| Compound | System | Theory | Remark | Result |
|---|---|---|---|---|
| surface reaction C2H5(ads) + O(ads) → CH3CH(ads) + OH(ads) on Ir(211) | - | rev-vdW-DF2 | - | C-H distance in the transition state (breaking bond) 1.34 Å; H-O distance in the transition state (forming bond) 1.26 Å; magnitude of the transition state's imaginary frequency (rigid slab) 1470 cm-1; net Bader charge on the adsorbate in the transition state -0.55 e; zero-point correction to the forward barrier -0.12 eV |
| the reaction Ni(acac)2* → Ni(CH3C(O)CHC(CH2)O)(acac)* + H* on Ni/Si-terminated NiSi(111) precovered with 2.6 Si per nm² | 1.54 nm² cell, acac: acetylacetonate | rev-vdW-DF2 | - | C-H distance in the transition state (breaking bond) 1.49 Å; magnitude of the transition state's imaginary frequency (rigid slab) 1146 cm-1; net Bader charge on the adsorbate in the transition state -2.21 e; zero-point correction to the forward barrier -0.14 eV |
| the reaction cyclo[C(CH2CH3)CH2CH2CHCH]* → EtCpH* + H* on Co(0001) | EtCpH: 1-ethylcyclopentadiene | rev-vdW-DF2 | - | C-H distance in the transition state (breaking bond) 1.48 Å; magnitude of the transition state's imaginary frequency (rigid slab) 666 cm-1; net Bader charge on the adsorbate in the transition state -0.52 e; zero-point correction to the forward barrier -0.14 eV |
| cyclo[C(CH2CH3)CH2CH2CH2CH2]* → cyclo[C(CH2CH3)CH2CH2CH2CH]* + H* on Mo(110) | - | rev-vdW-DF2 | - | C-H distance in the transition state (breaking bond) 1.53 Å; magnitude of the transition state's imaginary frequency (rigid slab) 782 cm-1; net Bader charge on the adsorbate in the transition state -0.57 e; zero-point correction to the forward barrier -0.12 eV |
| CH3CH2CH2CH_ads → CH3CH2CH2C_ads + H_ads on aluminum-terminated theta-phase CuAl2(001) | - | rev-vdW-DF2 | the surface itself rearranges | C-H distance in the transition state (breaking bond) 1.62 Å; magnitude of the transition state's imaginary frequency (rigid slab) 1145 cm-1; net Bader charge on the adsorbate in the transition state -2.09 e; zero-point correction to the forward barrier -0.19 eV |
| decomposition of chemisorbed or physisorbed CH3CH(CH2)CH3 to surface-bound CH3CH(CH2)CH2 and H on Al/Ir-terminated IrAl(110) | - | rev-vdW-DF2 | - | C-H distance in the transition state (breaking bond) 1.51 Å; magnitude of the transition state's imaginary frequency (rigid slab) 757 cm-1; net Bader charge on the adsorbate in the transition state -0.23 e; zero-point correction to the forward barrier -0.09 eV |
| decomposition of chemisorbed or physisorbed CH3N to surface-bound CH2N and H on Al/Rh-terminated RhAl(110) | - | rev-vdW-DF2 | - | C-H distance in the transition state (breaking bond) 1.54 Å; magnitude of the transition state's imaginary frequency (rigid slab) 774 cm-1; net Bader charge on the adsorbate in the transition state -0.87 e; zero-point correction to the forward barrier -0.14 eV |
| the reaction Ru(C2H5)F4* → Ru(C2H4)F4* + H* on Ru(0001) | - | rev-vdW-DF2 | - | C-H distance in the transition state (breaking bond) 1.60 Å; magnitude of the transition state's imaginary frequency (rigid slab) 918 cm-1; net Bader charge on the adsorbate in the transition state -1.41 e; zero-point correction to the forward barrier -0.16 eV |
| cyclo[CH2CH2CH2CH2CH2](ads) → cyclo[CH2CH2CH2CH2CH](ads) + H(ads) over Si-terminated Mo3Si (110) | - | rev-vdW-DF2 | the barrier may be too low, as DFT didn't follow the whole path | C-H distance in the transition state (breaking bond) 1.80 Å; magnitude of the transition state's imaginary frequency (rigid slab) 46 cm-1; net Bader charge on the adsorbate in the transition state -0.69 e; zero-point correction to the forward barrier -0.11 eV |
| bond scission in adsorbed HCO yielding CO* + H* on the Si/Ti-terminated (131) plane of the C54 polymorph of TiSi2 (Miller indices for a < b < c) | - | rev-vdW-DF2 | - | C-H distance in the transition state (breaking bond) 1.65 Å; magnitude of the transition state's imaginary frequency (rigid slab) 940 cm-1; net Bader charge on the adsorbate in the transition state -1.43 e; zero-point correction to the forward barrier -0.13 eV |
| reaction Ta(N(CH3)2)2* → Ta(CH3NCH2)(N(CH3)2)* + H* on N-terminated ε-TaN(10-11) | - | rev-vdW-DF2 | the barrier may be too low, as DFT didn't follow the whole path | C-H distance in the transition state (breaking bond) 1.53 Å; magnitude of the transition state's imaginary frequency (rigid slab) 800 cm-1; net Bader charge on the adsorbate in the transition state -0.32 e; zero-point correction to the forward barrier -0.12 eV |
| decomposition of surface-bound CH3NHCHCH2 to surface-bound CH3NHCCH2 and hydrogen adatom on Rh(111) | - | rev-vdW-DF2 | - | C-H distance in the transition state (breaking bond) 1.54 Å; magnitude of the transition state's imaginary frequency (rigid slab) 809 cm-1; net Bader charge on the adsorbate in the transition state -0.01 e; zero-point correction to the forward barrier -0.17 eV |